Hf2V2N3 (Imm2) by MACE-MPA-0 (machine-learned potential) -> incompressibility 218 GPa
TiPt2Se6 (P-3m1), 2 GPa by r2SCAN+D3(BJ) -> (V − V0)/V0 -5.062 %